Calculated properties

With r2SCAN, we obtain for orthorhombic CuH4LiRb2 (Fddd) a m_e* along a of 0.34 m₀, an electron effective mass along b of 0.51 m₀ and an effective mass of electrons along the crystallographic c axis of 0.58 m₀.

With r²SCAN+rVV10, we obtain for monoclinic Ba2GeS2Se2 (P21/m) an effective electron mass at 14° to the c direction of 0.44 m₀, an electron effective mass along b of 0.51 m₀ and an electron effective mass at 14° from the normal to the bc plane of 2.2 m₀.

With r²SCAN+rVV10, we obtain for monoclinic C12H15Cl2O4P (P21) an electron effective mass along b of 4.7 m₀ and a m_e* (⊥ bc) of 18 m₀.

Calculations on BiInGa2S6 (C2/c) with r2SCAN yield a m_e* along a of 0.53 m₀, a m_e* (⊥ ab) of 1.1 m₀ and an electron effective mass along b of 1.1 m₀.

Calculations on trigonal Br6KScSn (P-31c) with r²SCAN+rVV10 yield an electron effective mass in the ab plane of 21 m₀.

With r²SCAN+U, we obtain for Sr3Cr2HfO9 (C2) an electron effective mass at 4° from the normal to the bc plane of 14 m₀ and an electron effective mass along b of 17 m₀.

Calculations on LiAgSr2Br6 (R3) with r²SCAN+rVV10 yield an electron effective mass in the ab plane of 0.39 m₀ and an effective mass of electrons along the crystallographic c axis of 0.38 m₀.

Calculations on triclinic Br8CsLi2Os (P-1) with r²SCAN+rVV10 yield an effective electron mass at 4° to the c direction of 9.2 m₀.

Calculations on monoclinic CuS3ScSr (P21/m) with r2SCAN yield an electron effective mass along b of 0.37 m₀, an effective mass of electrons at an angle of 2° to the crystallographic a axis of 0.53 m₀ and an electron m* at 2° relative to the a–b plane normal of 12 m₀.

With r²SCAN+rVV10, we obtain for monoclinic C18H12 (P21/c) an electron effective mass along b of 1.6 m₀ and a m_e* along a of 5.1 m₀.

Calculations on Bi2OS2 (C2/m) with r²SCAN+rVV10 yield a m_e* along a of 0.12 m₀, an electron effective mass along b of 0.93 m₀ and a m_e* (⊥ ab) of 5.0 m₀.

Calculations on monoclinic CeCl8KNa2 (P2/m) with r²SCAN+rVV10 yield a m_e* along a of 0.18 m₀.

Calculations on triclinic BaSiTe3 (P-1) with r²SCAN+rVV10 yield a m_e* at 13° from b of 0.57 m₀, a m_e* at 19° from [101] of 1.6 m₀ and an electron effective mass at 23° from the normal to the bc plane of 1.8 m₀.

With r²SCAN+U, we obtain for inverse spinel Fe2MgO4 (P4122) an electron effective mass in the ab plane of 9.5 m₀ and an effective mass of electrons along the crystallographic c axis of 3.4 m₀.

With r²SCAN+rVV10, we obtain for triclinic C12H16Cl2MnN2O3 (P-1) an effective mass of electrons at an angle of 8° to the crystallographic a axis of 7.0 m₀, an effective mass of electrons (9° from the normal to the a–c plane) of 9.0 m₀ and an electron m* at 10° relative to the a–b plane normal of 46 m₀.

Calculations on orthorhombic AgCaS3Y (Cmcm) with r2SCAN yield a m_e* along a of 0.48 m₀, an effective mass of electrons along the crystallographic c axis of 1.4 m₀ and an electron effective mass along b of 1.6 m₀.

Calculations on monoclinic C4H5ErN2O7S (P21/c) with r²SCAN+rVV10 yield a m_e* at 4° from [10−1] of 9.2 m₀, an effective electron mass m*_e (∥ [101]) of 15 m₀ and an electron effective mass along b of 26 m₀.

Calculations on orthorhombic F2Na5PS4 (Amm2) with r2SCAN yield a m_e* along a of 0.57 m₀, an electron effective mass along b of 1.2 m₀ and an effective mass of electrons along the crystallographic c axis of 4.7 m₀.

With r2SCAN, we obtain for alpha-BiClO3Se an electron effective mass along b of 0.64 m₀, an effective mass of electrons along the crystallographic c axis of 1.4 m₀ and a m_e* along a of 4.5 m₀.

Calculations on tetragonal BaCu2EuF2Se2 (P4mm) with r2SCAN yield an electron effective mass in the ab plane of 0.28 m₀ and an effective mass of electrons along the crystallographic c axis of 0.47 m₀.

Calculations on triclinic F7HIRb (P-1) with r2SCAN yield a m_e* at 10° from [1−1−1] of 5.2 m₀, a m_e* at 25° from [101] of 8.8 m₀ and a m_e* at 12° from [110] of 11 m₀.

Calculations on FrRh5S8 (C2/m) with r2SCAN yield a m_e* at 21° from [101] of 0.91 m₀, an electron effective mass along b of 1.4 m₀ and a m_e* at 19° from [10−1] of 34 m₀.

Calculations on monoclinic AgCaTe3Tm (P21/m) with r²SCAN+rVV10 yield an effective mass of electrons at an angle of 5° to the crystallographic a axis of 0.22 m₀, an electron effective mass along b of 0.30 m₀ and an electron m* at 5° relative to the a–b plane normal of 1.6 m₀.

Calculations on orthorhombic CoH4Y (Cmcm) with r2SCAN yield an effective mass of electrons along the crystallographic c axis of 0.97 m₀, a m_e* along a of 1.1 m₀ and an electron effective mass along b of 2.6 m₀.